- Ti3B2 in P4/mbm, neutral C interstitial, 30-atom cell, B-rich: DFT-r2SCAN ΔEf -0.42 eV
- AsGaIn₂P₂ in No. 6, neutral missing P atom (v_P) (site 2 of 4), 24-atom supercell: WC calculated highest occupied to lowest unoccupied eigenvalue gap 0.000 eV